silicon (Si), B_Si–Se_Si center, charge +1, atom: Se with 1 B at 2.46 Å and 3 Si at 2.50 Å, part of the defect by r2SCAN ΔSCF (remark: such values missed their lab check, which had only other elements; one k-point can split like atoms by about 0.3 eV) → initial-state contribution to the Se 3d core-level shift relative to substitutional Se on the Si site in charge state 0 0.78 eV